Simulation summary

Q: What does rev-vdW-DF2 give for the surface reaction Mo(CH<sub>3</sub>)F<sub>5</sub>_ads → MoF<sub>5</sub>_ads + CH<sub>3</sub>_ads over Mo(321) (remark: this method puts whole depositions too far uphill)?
A: The reaction energy (each species adsorbed separately) is -1.62 eV.

Q: What does r²SCAN+rVV10 give for the reaction PhPO3H2 → C6H6O3P* + H* (by C-H scission; PhPO3H2 = phenylphosphonic acid) on bare Ru(0001) (1.01 nm² cell) (remark: not checked against measurements)?
A: The reaction energy (from the separated reactants to the adsorbed products) is -3.66 eV.